crystal & symmetry & case & method & remark & result \\
\hline
orthorhombic ZnPt5Sc2 & Pbam & (100) slab, 8.3 Å film & r2SCAN & - & work function 3.98 eV \\
Ba3YSb2O9 & P-3m1 & neutral Y-on-Ba antisite (site 1 of 2), 30-atom cell & r2SCAN & doubtful: the cell's symmetry or starting geometry may have kept it from a lower structure & density of states within about 0.4 eV of the Fermi level 0.074 states/eV per atom \\
tetragonal SnHg2SiAs4 & I-4 & (100) slab, 15.0 Å film & HISS & - & calculated smallest direct gap 1.242 eV \\
SiSbSe3 & R-3 & - & SevenNet-0+D3(BJ) (machine-learned potential) & - & bulk modulus 25 GPa \\
monoclinic TlLiCl4 & C2/m & - & MACE-MPA-0+D3(BJ) (machine-learned potential) & - & volume 24.4 Å³/atom \\
rhombohedral InCdPS & R3m & - & PBEsol & - & calculated band gap 0.66 eV \\
Ti2Rh & I4/mmm & Ca substituting for Rh, 11.1% Ca & vdW-DF3-opt1 & - & density of states within about 0.4 eV of the Fermi level 0.851 states/eV per atom \\
Hg2Zn4SeTe5 & P3m1 & neutral Te vacancy (site 3 of 5), 36-atom cell, from the pure elements & r2SCAN & doubtful: the cell, or its vacuum, may be too small for this result & defect formation energy 1.89 eV \\
α-CaH2 & - & - & HSE06@PBE & - & calculated widest gap near the Fermi level 4.134 eV; calculated gap between filled and empty levels 4.134 eV \\
orthorhombic GaIrY & Pnma & (001) slab, 15.4 Å film & PBEsol & - & calculated band gap 0.00 eV \\
tetragonal Ti3ZrN4 & I4/mmm & (100) slab, 8.6 Å film & HSE06 & - & work function 2.26 eV \\
Au3BaGe & - & (100)-oriented film, about 12 Å thick (on the ordered crystal's own axes), with Cu for the outermost Au & r2SCAN & - & work function 3.19 eV \\
orthorhombic Pd2MgAs & Pnma & (001) slab, 14.0 Å film & PBEsol & - & work function 4.46 eV \\
tetragonal Al2Cu2PtIrTi2 & P-4m2 & neutral vacant Pt site, 32-atom cell & PBEsol & - & density of states within about 0.4 eV of the Fermi level 0.596 states/eV per atom \\
hexagonal Sn2Ga3RhY3 & P-62m & (10-10) slab, 12.4 Å film & r2SCAN+SOC & - & density of states within about 0.2 eV of the Fermi level 0.439 states/eV per atom \\
monoclinic Ag2GeTe3 & Cc & (010) slab, 13.3 Å film & HSE06 & - & surface energy 0.25 J/m2 \\
monoclinic Ni5Pd2Co2 & C2/m & (100) slab, 5.1 Å film & EAM (force field) & - & surface energy 2.13 J/m2 \\
BiInSb2Te6 & Cm & I substituting for Te (site 3 of 6), 1 in 18 & rVV10 & - & substitution energy -0.45 eV \\
B2 AlFe & - & Ir atom occupying a Fe lattice site, 1 in 16 & vdW-DF-C09 & - & density of states within about 0.4 eV of the Fermi level 1.141 states/eV per atom; spin polarisation near the Fermi level -60.65 %; net spin moment of the cell 10.5 μB; largest spin moment on one atom 0.763 μB \\
cubic PtTa3 & Pm-3n & - & r2SCAN+D3(BJ)-ATM & - & density of states within about 0.4 eV of the Fermi level 0.954 states/eV per atom \\
rhombohedral PdSrF6 & R-3m & - & PBEsol & - & calculated band gap 1.96 eV \\
trigonal AlAuNiHf & P-3m1 & (10-10) slab, 3.7 Å film & PBEsol+DMFT & - & largest lasting moment of a d shell in the paramagnet 0.057 μB; largest instantaneous moment of a d shell 1.004 μB; mass enhancement of the quasiparticles 1.084 \\
monoclinic CoPS & P21/c & - & r2SCAN & - & calculated smallest direct gap 1.032 eV \\
tetragonal AuPt8 & I4/mmm & Ga atom occupying a Pt lattice site (next to 1 Au and 11 Pt), 1 in 24 & PBEsol & - & substitution energy -1.72 eV \\
tetragonal Al2Ir2FeMnHf2 & P-4m2 & Co atom occupying an Ir lattice site (site 1 of 2), 1 in 8 & PET-OMat-S (machine-learned potential) & - & substitution energy 1.18 eV \\
tetragonal Ga2InAs2Sb & I-4m2 & (100) slab, 6.3 Å film & LDA & doubtful: the gap is so narrow that the bands may be crossed or inverted & calculated smallest direct gap 0.391 eV \\
monoclinic ZnIrCa4 & C2/c & (001) slab, 5.5 Å film & r2SCAN & doubtful: it includes the strain energy of another functional's geometry & surface energy 0.45 J/m2 \\
orthorhombic NiCa2 & Pnma & - & HSE06 & - & density of states within about 0.4 eV of the Fermi level 0.512 states/eV per atom \\
monoclinic Mg2Si2P3As & C2 & Sb atom occupying an As lattice site, 1 in 8 & HSE06 & - & calculated widest gap near the Fermi level 1.879 eV; calculated gap between filled and empty levels 1.879 eV \\
monoclinic Zn2Cd3MgTe5Se & Cm & - & HSE06 & - & volume 31.8 Å³/atom \\
orthorhombic Sn2Ba3O7 & Cmmm & S atom occupying an O lattice site (site 4 of 4), 1 in 14 & LDA & doubtful: it includes the strain energy of another functional's geometry & substitution energy 1.78 eV \\
monoclinic NiHf2Si2 & C2/m & neutral vacant Hf site (8-fold site), 30-atom cell, from the pure elements & r2SCAN & - & defect formation energy 3.95 eV \\